Calculated properties

Crystal & Symmetry & Case & lab value & Functional & Remark & Result \\
\hline
AlZn$_{2}$CaSi & I$\bar{4}$m2, #119 & neutral Zn-on-Si antisite defect, supercell size: 25 atoms, reference: pure elements & - & MS-B86bl & doubtful: it includes the strain energy of another functional's geometry & defect formation enthalpy ΔH$_{f}$ -0.25 eV \\
Sn$_{4}$Ag$_{3}$ & C2/m, #12 & (001) surface plane, 16.6 Å thin film & - & HSE06 & doubtful & mean density of states in a window of roughly ±0.2 eV centred on E$_{F}$ 0.333 states/eV per atom \\
Mo$_{4}$W$_{2}$C$_{5}$Si & P3m1, #156 & neutral W-on-Mo antisite defect (site 4 of 4), 48 atoms/cell & - & HSE06 & - & mean density of states in a window of roughly ±0.4 eV centred on E$_{F}$ 0.243 states/eV per atom \\
ordered Hf$_{0.5}$Zr$_{0.5}$Ni$_{2}$ & F$\bar{4}$3m, #216 & neutral Ni-on-Zr antisite defect, supercell size: 24 atoms, reference: pure elements & - & PBEsol & - & defect formation enthalpy ΔH$_{f}$ -0.17 eV \\
BiTi$_{3}$ & Pm$\bar{3}$n, #223 & substitutional Si impurity at the Bi site, 1 out of 8 & - & r²SCAN-L & - & mean density of states in a window of roughly ±0.4 eV centred on E$_{F}$ 1.395 states/eV per atom \\
Zn$_{2}$AuTi & F$\bar{4}$3m, #216 & (110) surface plane, 6.6 Å thin film & - & r²SCAN+SOC & doubtful: it includes the strain energy of another functional's geometry & surface energy 1.40 J/m^2 \\
Ni$_{4}$Co$_{4}$Mn & I4/mmm, #139 & - & - & r2SCAN & - & elastic stiffness constant C$_{13}$ 170.8 GPa; elastic stiffness constant C$_{33}$ 275.1 GPa; elastic stiffness constant C$_{44}$ 138.4 GPa; largest atomic spin magnetic moment 3.563 μ_B; Poisson's ratio (Voigt–Reuss–Hill average) 0.304; longitudinal wave velocity of the polycrystalline aggregate 6.003 km s⁻¹ \\
AlB2-type hafnium diboride & P6/mmm, #191 & substitutional Cr impurity at the Hf site, 12.5% Cr substitution & - & r2SCAN & - & unit-cell parameter a 3.111 angstrom; c 3.437 angstrom; average of the 12 shortest interatomic distances from the doping site 2.454 angstrom; atomic volume change ΔΩ/Ω$_{0}$ -2.593 % \\
Al$_{4}$Co$_{3}$Rh & P4/mmm, #123 & - & - & PBEsol+SOC & - & mean density of states in a window of roughly ±0.4 eV centred on E$_{F}$ 0.456 states/eV per atom \\
Ga$_{2}$In$_{2}$N$_{3}$As & Cm, #8 & neutral As-on-Ga antisite defect (site 1 of 2), supercell size: 32 atoms, reference: pure elements & - & PBEsol & - & defect formation enthalpy ΔH$_{f}$ 2.71 eV \\
Zn$_{3}$Ir$_{3}$Mg$_{2}$ & Amm2, #38 & (010) surface plane, 17.8 Å thin film & - & SCAN+rVV10 & - & work function Φ 4.74 eV \\
CoMn$_{3}$Mo$_{2}$ & R$\bar{3}$m, #166 & - & - & SG4 & - & mean density of states in a window of roughly ±0.4 eV centred on E$_{F}$ 1.204 states/eV per atom \\
SiAsS & - & two-dimensional crystal & - & r2SCAN & - & calculated largest eigenvalue gap in the neighborhood of the Fermi level 1.986 eV; calculated HOMO-LUMO gap 1.986 eV \\
silver monochloride (AgCl) & P4$_{2}$/mnm, #136 & (110) surface plane, 22.5 Å thin film & AgCl (Fm-3m): electron affinity 3 eV & OFR2 & doubtful: the cells may differ in a second way, such as a distortion that only some of them made, so their differences needn't come from the stated change & CBM depth below vacuum 4.67 eV \\
Ru$_{4}$ScZr$_{5}$Mg$_{2}$ & I4/mmm, #139 & - & - & PET-MAD-S 1.6 (machine-learned potential) & - & bulk modulus B$_{0}$ 93 GPa \\
TiNbMo6 & Amm2 & neutral H interstitial, 32-atom cell, from the pure elements & - & r²SCAN+SOC & doubtful: it includes the strain energy of another functional's geometry & defect formation enthalpy ΔH$_{f}$ 0.05 eV \\